compound & symmetry & case & method & remark & result \\
\hline
rhombohedral NiMgO2 & R-3m, #166 & temperature: 300 & Boltzmann equation in PET-OMat, on a structure that the potential relaxed and DFT didn't & without scattering by spins & MLIP-based phonon thermal conductivity in the b direction at 300 K from Boltzmann transport theory 22.28 W m⁻¹ K⁻¹; c-axis phonon thermal conductivity κ_ph at T = 300 K (Boltzmann transport equation, MLFF) 18.95 W m⁻¹ K⁻¹ \\
trigonal AlMnLiF6 & P321, #150 & temperature: 300 & Boltzmann equation in PET-OMat, on a structure that the potential relaxed and DFT didn't & without scattering by spins & MLIP-based phonon thermal conductivity in the b direction at 300 K from Boltzmann transport theory 2.48 W m⁻¹ K⁻¹; c-axis phonon thermal conductivity κ_ph at T = 300 K (Boltzmann transport equation, MLFF) 2.79 W m⁻¹ K⁻¹ \\
triclinic FeVO4 & P-1 & temperature: 300 & Boltzmann equation in PET-OMat, on a structure that the potential relaxed and DFT didn't & without scattering by spins & MLIP-based phonon thermal conductivity in the b direction at 300 K from Boltzmann transport theory 3.60 W m⁻¹ K⁻¹; c-axis phonon thermal conductivity κ_ph at T = 300 K (Boltzmann transport equation, MLFF) 3.23 W m⁻¹ K⁻¹ \\
monoclinic Pt4Mn2Mg3Sr3O18 & C2/m, #12 & temperature: 300 & Boltzmann equation in PET-OMat, on a structure that the potential relaxed and DFT didn't & without scattering by spins & MLIP-based phonon thermal conductivity in the b direction at 300 K from Boltzmann transport theory 8.24 W m⁻¹ K⁻¹; c-axis phonon thermal conductivity κ_ph at T = 300 K (Boltzmann transport equation, MLFF) 1.84 W m⁻¹ K⁻¹ \\
Ba3Fe3TaSi2O14 & P321 & temperature: 300 & Boltzmann equation in PET-OMat, on a structure that the potential relaxed and DFT didn't & without scattering by spins & MLIP-based phonon thermal conductivity in the b direction at 300 K from Boltzmann transport theory 1.32 W m⁻¹ K⁻¹; c-axis phonon thermal conductivity κ_ph at T = 300 K (Boltzmann transport equation, MLFF) 2.23 W m⁻¹ K⁻¹ \\
triclinic V5Ca2O14 & P1, #1 & temperature: 300 & Boltzmann equation in PET-OMat, on a structure that the potential relaxed and DFT didn't & without scattering by spins & MLIP-based phonon thermal conductivity in the b direction at 300 K from Boltzmann transport theory 0.83 W m⁻¹ K⁻¹; c-axis phonon thermal conductivity κ_ph at T = 300 K (Boltzmann transport equation, MLFF) 1.42 W m⁻¹ K⁻¹ \\
HgFe2O4 & Fd-3m & temperature: 300, grain: 50 & Boltzmann equation in PET-OMat, on a structure that the potential relaxed and DFT didn't & without scattering by spins & MLIP-based phonon thermal conductivity in the b direction at 300 K from Boltzmann transport theory 3.25 W m⁻¹ K⁻¹; c-axis phonon thermal conductivity κ_ph at T = 300 K (Boltzmann transport equation, MLFF) 3.25 W m⁻¹ K⁻¹; direction-averaged κ_L for 50 nm grains at 300 K from the phonon BTE with an MLIP 2.56 W m⁻¹ K⁻¹ \\
hexagonal AlFeBP3O12 & P63, #173 & temperature: 300 & Boltzmann equation in PET-OMat, on a structure that the potential relaxed and DFT didn't & without scattering by spins & MLIP-based phonon thermal conductivity in the b direction at 300 K from Boltzmann transport theory 4.29 W m⁻¹ K⁻¹; c-axis phonon thermal conductivity κ_ph at T = 300 K (Boltzmann transport equation, MLFF) 6.29 W m⁻¹ K⁻¹ \\
orthorhombic CrNdGeO5 & Pbam, #55 & temperature: 300 & Boltzmann equation in PET-OMat, on a structure that the potential relaxed and DFT didn't & without scattering by spins & MLIP-based phonon thermal conductivity in the b direction at 300 K from Boltzmann transport theory 6.98 W m⁻¹ K⁻¹; c-axis phonon thermal conductivity κ_ph at T = 300 K (Boltzmann transport equation, MLFF) 6.97 W m⁻¹ K⁻¹ \\
triclinic Ta2Cu3O8 & P-1, #2 & temperature: 300 & Boltzmann equation in PET-OMat, on a structure that the potential relaxed and DFT didn't & without scattering by spins & MLIP-based phonon thermal conductivity in the b direction at 300 K from Boltzmann transport theory 5.91 W m⁻¹ K⁻¹; c-axis phonon thermal conductivity κ_ph at T = 300 K (Boltzmann transport equation, MLFF) 3.72 W m⁻¹ K⁻¹ \\
triclinic VGaO3 & P-1, #2 & temperature: 300 & Boltzmann equation in PET-OMat, on a structure that the potential relaxed and DFT didn't & without scattering by spins & MLIP-based phonon thermal conductivity in the b direction at 300 K from Boltzmann transport theory 16.36 W m⁻¹ K⁻¹; c-axis phonon thermal conductivity κ_ph at T = 300 K (Boltzmann transport equation, MLFF) 15.05 W m⁻¹ K⁻¹ \\